DFT results

Task: estimate the r2SCAN result for MoN (Pnma).
Answer: D$_{calc}$ 9.08 g/cm^3, atomization energy per atom 5.72 eV atom⁻¹ and density of states at the Fermi level 0.35 per eV per atom
When MoN (hexagonal) is measured, the density is 9.18 g/cm³ (theoretical (full) density).

Q: What does r2SCAN give for gamma-CsPbI3 (Pnma)?
A: The D$_{calc}$ is 5.14 g/cm^3, the signed distance to the hull of all other phases (positive above) is -20 meV atom⁻¹ and the atomization energy per atom is 2.66 eV atom⁻¹.

Q: What does r2SCAN give for CuHgReO4 (F-43m)?
A: The D$_{calc}$ is 5.51 g/cm^3, the signed distance to the hull of all other phases (positive above) is 44 meV atom⁻¹ and the atomization energy per atom is 4.51 eV atom⁻¹.

Q: What does HSEsol give for KScCl$_{3}$ (P6$_{3}$/mmc)?
A: The D$_{calc}$ is 2.44 g/cm^3 and the signed distance to the hull of all other phases (positive above) is 44 meV atom⁻¹.

Q: What does r2SCAN give for Ba(CN)$_{2}$ (P4$_{2}$/nmc)?
A: The D$_{calc}$ is 2.91 g/cm^3 and the atomization energy per atom is 5.78 eV atom⁻¹.

Task: estimate the r²SCAN+rVV10 result for K$_{2}$MnPdI$_{6}$ (P2$_{1}$/c).
Answer: D$_{calc}$ 4.65 g/cm^3, signed distance to the hull of all other phases (positive above) 62 meV atom⁻¹ and atomization energy per atom 2.79 eV atom⁻¹

Task: estimate the r²SCAN+rVV10 result for Tm$_{2}$Zr$_{2}$O$_{5}$Te$_{2}$ (I4/mmm).
Answer: D$_{calc}$ 6.67 g/cm^3 and signed distance to the hull of all other phases (positive above) 119 meV atom⁻¹

Task: estimate the r2SCAN result for Ni$_{7}$Rh$_{4}$H$_{4}$ (I4/mmm).
Answer: D$_{calc}$ 9.99 g/cm^3, signed distance to the hull of all other phases (positive above) 45 meV atom⁻¹, atomization energy per atom 4.21 eV atom⁻¹ and density of states at the Fermi level 0.80 per eV per atom

Task: estimate the r²SCAN+rVV10 result for SnIF (Pnma).
Answer: D$_{calc}$ 5.50 g/cm^3, signed distance to the hull of all other phases (positive above) 31 meV atom⁻¹ and atomization energy per atom 3.40 eV atom⁻¹

Task: estimate the r2SCAN result for KB$_{2}$F$_{7}$ (Pca2$_{1}$).
Answer: D$_{calc}$ 2.38 g/cm^3, signed distance to the hull of all other phases (positive above) 17 meV atom⁻¹ and atomization energy per atom 5.07 eV atom⁻¹

Q: What does r²SCAN+rVV10 give for RbPb$_{2}$Ta$_{3}$O$_{10}$ (P4/mmm)?
A: The D$_{calc}$ is 8.49 g/cm^3, the signed distance to the hull of all other phases (positive above) is 23 meV atom⁻¹ and the atomization energy per atom is 6.43 eV atom⁻¹.

Q: What does r2SCAN give for LiNbO3-type LiUO$_{3}$?
A: The D$_{calc}$ is 7.62 g/cm^3, the signed distance to the hull of all other phases (positive above) is -33 meV atom⁻¹ and the atomization energy per atom is 6.30 eV atom⁻¹.

Q: What does r2SCAN give for C2CaLaSi4W4 (Cmmm) (spin-paired calculation)?
A: The D$_{calc}$ is 9.02 g/cm^3, the atomization energy per atom is 6.32 eV atom⁻¹ and the density of states at the Fermi level is 0.40 per eV per atom.

Task: estimate the r²SCAN+rVV10 result for BaSc$_{2}$S$_{4}$ (Cmcm).
Answer: D$_{calc}$ 3.74 g/cm^3, signed distance to the hull of all other phases (positive above) 36 meV atom⁻¹ and atomization energy per atom 5.59 eV atom⁻¹

Task: estimate the r2SCAN result for Mg$_{2}$CdBi$_{2}$ (Pbcn).
Answer: D$_{calc}$ 6.59 g/cm^3, signed distance to the hull of all other phases (positive above) 59 meV atom⁻¹, atomization energy per atom 1.97 eV atom⁻¹ and density of states at the Fermi level 0.02 per eV per atom

Q: What does r2SCAN give for FrSb3F10 (C2/m)?
A: The D$_{calc}$ is 4.61 g/cm^3 and the signed distance to the hull of all other phases (positive above) is 69 meV atom⁻¹.

Q: What does r2SCAN give for PbTaSe$_{2}$ (P$\bar{6}$m2)?
A: The D$_{calc}$ is 9.68 g/cm^3, the signed distance to the hull of all other phases (positive above) is 73 meV atom⁻¹, the atomization energy per atom is 4.65 eV atom⁻¹ and the density of states at the Fermi level is 0.38 per eV per atom.

Q: What does r²SCAN+rVV10 give for KCuMnSe$_{2}$ (I$\bar{4}$m2)?
A: The D$_{calc}$ is 4.71 g/cm^3, the signed distance to the hull of all other phases (positive above) is -20 meV atom⁻¹ and the atomization energy per atom is 3.73 eV atom⁻¹.

Task: estimate the r²SCAN+D4 result for (Se$_{3}$S$_{3}$)(Cl$_{2}$)$_{3}$ (P1).
Answer: D$_{calc}$ 2.27 g/cm^3 and signed distance to the hull of all other phases (positive above) 260 meV atom⁻¹

Q: What does r2SCAN give for Ti$_{2}$FeCu$_{2}$ (I4/mmm)?
A: The D$_{calc}$ is 6.99 g/cm^3, the signed distance to the hull of all other phases (positive above) is -3 meV atom⁻¹, the atomization energy per atom is 4.54 eV atom⁻¹ and the density of states at the Fermi level is 0.54 per eV per atom.

Task: estimate the r²SCAN+D3 result for TeSe$_{2}$ (C2).
Answer: D$_{calc}$ 5.45 g/cm^3 and signed distance to the hull of all other phases (positive above) -5 meV atom⁻¹

Task: estimate the r2SCAN result for CeAgAl$_{3}$ (I4mm).
Answer: D$_{calc}$ 5.30 g/cm^3, signed distance to the hull of all other phases (positive above) -23 meV atom⁻¹, atomization energy per atom 3.95 eV atom⁻¹ and density of states at the Fermi level 0.29 per eV per atom

Q: What does r²SCAN+U give for AgMoF8 (I-4m2)?
A: The D$_{calc}$ is 4.36 g/cm^3 and the signed distance to the hull of all other phases (positive above) is 60 meV atom⁻¹.

Q: What does r2SCAN give for Ba$_{2}$LaInO$_{5}$ (P$\bar{4}$2m)?
A: The D$_{calc}$ is 5.88 g/cm^3, the signed distance to the hull of all other phases (positive above) is 120 meV atom⁻¹ and the atomization energy per atom is 5.42 eV atom⁻¹.

Q: What does r2SCAN give for BaPtSc$_{2}$O$_{5}$ (P4/mbm)?
A: The D$_{calc}$ is 7.44 g/cm^3, the signed distance to the hull of all other phases (positive above) is 146 meV atom⁻¹ and the atomization energy per atom is 6.15 eV atom⁻¹.

Task: estimate the r²SCAN+rVV10 result for V$_{2}$O$_{5}$ (Cmcm).
Answer: D$_{calc}$ 3.35 g/cm^3, signed distance to the hull of all other phases (positive above) 51 meV atom⁻¹ and atomization energy per atom 5.89 eV atom⁻¹
In experiments on V2O5 (Pmmn), the cohesive energy is 5.68 eV per atom (atomization enthalpy at 298 K, from measured heats, thermochemical cycle). In experiments on V2O5 (rhombic, Pmmn), the density is 3.357 g/cm³ (291 K).

Task: estimate the PBE result for ScBH (R$\bar{3}$m).
Answer: D$_{calc}$ 3.33 g/cm^3, signed distance to the hull of all other phases (positive above) 52 meV atom⁻¹, atomization energy per atom 4.92 eV atom⁻¹ and density of states at the Fermi level 0.33 per eV per atom

Task: estimate the r²SCAN+U result for Ca3MnAsF5 (P4/nmm).
Answer: D$_{calc}$ 3.77 g/cm^3 and signed distance to the hull of all other phases (positive above) -68 meV atom⁻¹

Task: estimate the r2SCAN result for Li$_{3}$LuY$_{2}$As$_{4}$ (R$\bar{3}$m).
Answer: D$_{calc}$ 5.61 g/cm^3, signed distance to the hull of all other phases (positive above) 8 meV atom⁻¹, atomization energy per atom 4.27 eV atom⁻¹ and density of states at the Fermi level 0.04 per eV per atom

Q: What does r²SCAN+D4 give for (C2H8N)2(Br2)Br2 (P-1)?
A: The D$_{calc}$ is 2.21 g/cm^3 and the signed distance to the hull of all other phases (positive above) is 86 meV atom⁻¹.

Q: What does HSEsol give for SrAgAs (P$\bar{6}$m2)?
A: The D$_{calc}$ is 6.09 g/cm^3 and the signed distance to the hull of all other phases (positive above) is 56 meV atom⁻¹.

Q: What does r²SCAN+rVV10 give for NaMg$_{3}$InTe$_{5}$ (P2$_{1}$)?
A: The D$_{calc}$ is 4.02 g/cm^3, the signed distance to the hull of all other phases (positive above) is 22 meV atom⁻¹ and the atomization energy per atom is 3.06 eV atom⁻¹.